Computed values

TaHSeS (R3m) | r²SCAN+rVV10 | mean Bader basin volume (Ta) 11.3 Å³ | mean Bader basin volume (H) 4.2 Å³ | mean Bader basin volume (Se) 25.2 Å³ | mean Bader basin volume (S) 23.6 Å³
Na2VCl6 (P2_1/c, no. 14) | r²SCAN+U | mean Bader basin volume (Na) 9.6 Å³ | mean Bader basin volume (V) 8.3 Å³ | mean Bader basin volume (Cl) 30.4 Å³
Cu3Zn (P6_3/mmc, no. 194) | r²SCAN | mean Bader basin volume (Cu) 12.0 Å³ | mean Bader basin volume (Zn) 11.7 Å³
Th2Hg3Sn3 (Pmmm) | r²SCAN | mean Bader basin volume (Th) 24.1 Å³ | mean Bader basin volume (Hg) 26.1 Å³ | mean Bader basin volume (Sn) 27.2 Å³
VPO4 (vanadium(III) phosphate) (P6_3mc, no. 186) | r²SCAN+U | mean Bader basin volume (V) 10.0 Å³ | mean Bader basin volume (P) 2.7 Å³ | mean Bader basin volume (O) 18.7 Å³
Y3Ni8Ag (R3m) | r²SCAN | mean Bader basin volume (Y) 14.0 Å³ | mean Bader basin volume (Ni) 14.2 Å³ | mean Bader basin volume (Ag) 18.0 Å³
Ba2CuAgN (P2_1/m, no. 11) | r²SCAN+rVV10 | mean Bader basin volume (Ba) 28.6 Å³ | mean Bader basin volume (Cu) 19.6 Å³ | mean Bader basin volume (Ag) 34.1 Å³ | mean Bader basin volume (N) 17.9 Å³
Y2C2Se (C2/c, no. 15) | r²SCAN | mean Bader basin volume (Y) 14.8 Å³ | mean Bader basin volume (C) 14.7 Å³ | mean Bader basin volume (Se) 32.5 Å³
La2ZrTe5 (Pnma) | r²SCAN+rVV10 | mean Bader basin volume (La) 22.9 Å³ | mean Bader basin volume (Zr) 15.3 Å³ | mean Bader basin volume (Te) 37.0 Å³
Na3P3O6N3H3·H2O (C2, no. 5) | r²SCAN | mean Bader basin volume (Na) 8.7 Å³ | mean Bader basin volume (P) 3.2 Å³ | mean Bader basin volume (O) 17.9 Å³ | mean Bader basin volume (N) 15.9 Å³ | mean Bader basin volume (H) 2.2 Å³
V2Mo3Cr4 (P-3m1, no. 164) | r²SCAN | mean Bader basin volume (V) 10.9 Å³ | mean Bader basin volume (Mo) 16.9 Å³ | mean Bader basin volume (Cr) 12.5 Å³
Rb2MgSnF6 (Fm-3m, no. 225) | r²SCAN | mean Bader basin volume (Rb) 24.8 Å³ | mean Bader basin volume (Mg) 4.5 Å³ | mean Bader basin volume (Sn) 18.2 Å³ | mean Bader basin volume (F) 15.6 Å³
K4CrO4 (P-1, no. 2) | r²SCAN+U | mean Bader basin volume (K) 20.0 Å³ | mean Bader basin volume (Cr) 8.8 Å³ | mean Bader basin volume (O) 18.7 Å³
KAcCdSe3 (P2_1/m, no. 11) | r²SCAN+rVV10 | mean Bader basin volume (K) 22.6 Å³ | mean Bader basin volume (Cd) 21.0 Å³ | mean Bader basin volume (Ac) 26.0 Å³ | mean Bader basin volume (Se) 41.2 Å³
NaPaS3 (R-3, no. 148) | r²SCAN+rVV10 | mean Bader basin volume (Na) 9.9 Å³ | mean Bader basin volume (Pa) 18.8 Å³ | mean Bader basin volume (S) 33.6 Å³
Ba8RhAg2Au (P2/m, no. 10) | r²SCAN | mean Bader basin volume (Ba) 45.3 Å³ | mean Bader basin volume (Rh) 48.4 Å³ | mean Bader basin volume (Ag) 56.4 Å³ | mean Bader basin volume (Au) 55.6 Å³
LaPdPtGa2 (P4/nmm, no. 129) | r²SCAN | mean Bader basin volume (La) 21.6 Å³ | mean Bader basin volume (Pd) 20.9 Å³ | mean Bader basin volume (Pt) 25.8 Å³ | mean Bader basin volume (Ga) 14.8 Å³
Cr2GeVS6 (R3, no. 146) | r²SCAN | mean Bader basin volume (Cr) 9.7 Å³ | mean Bader basin volume (Ge) 11.6 Å³ | mean Bader basin volume (V) 10.3 Å³ | mean Bader basin volume (S) 22.2 Å³
Nb4Fe4Si7 (I4/mmm, no. 139) | r²SCAN | mean Bader basin volume (Nb) 14.0 Å³ | mean Bader basin volume (Fe) 11.3 Å³ | mean Bader basin volume (Si) 13.9 Å³
Ra2LaBiO6 (R-3, no. 148) | r²SCAN | mean Bader basin volume (Ra) 27.6 Å³ | mean Bader basin volume (La) 17.6 Å³ | mean Bader basin volume (Bi) 12.4 Å³ | mean Bader basin volume (O) 15.2 Å³
Pd2CuGa (P4/mmm, no. 123) | r²SCAN | mean Bader basin volume (Pd) 16.0 Å³ | mean Bader basin volume (Cu) 11.2 Å³ | mean Bader basin volume (Ga) 11.7 Å³
Zn2SeS (P-4m2, no. 115) | r²SCAN | mean Bader basin volume (Zn) 13.9 Å³ | mean Bader basin volume (Se) 29.9 Å³ | mean Bader basin volume (S) 26.8 Å³
PuGa2 (P6/mmm, no. 191) | r²SCAN | mean Bader basin volume (Pu) 23.4 Å³ | mean Bader basin volume (Ga) 21.2 Å³
LaZn2AlGe (P4/nmm, no. 129) | r²SCAN | mean Bader basin volume (La) 22.8 Å³ | mean Bader basin volume (Zn) 19.0 Å³ | mean Bader basin volume (Al) 14.3 Å³ | mean Bader basin volume (Ge) 22.9 Å³